We ran DFT (PBEsol) on hexagonal tungsten monophosphide (P-6m2, #187) and found that its heat of formation is -0.50 eV atom⁻¹.